We ran rev-vdW-DF2 on subsurface interstitial O under the Al-terminated Al3Ta(110) surface (1.4 O atoms/nm², most stable site 2.15 to 4.3 Å deep) and found that its lowest of the three O normal-mode frequencies in a rigid host is 227 1/cm, its middle of the three vibrational frequencies of O (host atoms fixed) is 262 1/cm and its frequency ν of the stiffest of the three localized O modes with the host held fixed is 470 1/cm.